Simulation summary

Calculations on the (010) surface of CeRuSn in C2/m (4.8 Å film) with r2SCAN yield a WF of 3.9 eV.
Calculations on the (11-20) surface of Y3AsS2 in P-3m1 (7.9 Å film) with PBEsol yield a WF of 3.2 eV.
Calculations on a (10$\bar{1}$0)-oriented surface of Y$_2$Ni$_3$Cu in P6$_3$/mmc, no. 194 (thickness t = 4.4 Å) with LDA yield a WF of 3.4 eV.
With TM, we obtain for a 2D form of NbMoS$_2$Se$_2$ in Cm, no. 8 (1-layer slab) (remark: doubtful) a WF of 5.6 eV.
Calculations on a (11$\bar{2}$0)-oriented surface of Mg$_4$Pd$_3$Au in R$\bar{3}$m, no. 166 (thickness t = 4.5 Å) with HSE06 yield a WF of 3.8 eV.
Calculations on a (100) slab of AgCu$_4$Al$_2$ (~8 Å thick, indexed on the ordered crystal's axes) with HSE06 yield a WF of 4.0 eV.
Calculations on a (110)-oriented surface of Hf$_3$Se in I$\bar{4}$, no. 82 (thickness t = 15.3 Å) with r2SCAN yield a WF of 3.3 eV.
Calculations on a (11$\bar{2}$0) slab of Sc$_2$SnN (ca. 10 Å thick, in the ordered crystal's own setting, outermost Sc sites occupied by Al) with PBEsol yield a WF of 4.3 eV.
Calculations on the (001) surface of PdAuCu3 in C2/c (8.7 Å film) with PBEsol yield a WF of 5.1 eV.
Calculations on the (11-20) surface of BaAg2 in P6/mmm (12.0 Å film) with r2SCAN yield a WF of 2.9 eV.
Calculations on the (10-10) surface of La6RhCo2 in P-31m (12.1 Å film) with r²SCAN+rVV10 yield a WF of 2.8 eV.
Calculations on the (100) surface of ScRu2Ga2 in P4/mbm (10.6 Å film) with HSE06 yield a WF of 4.4 eV.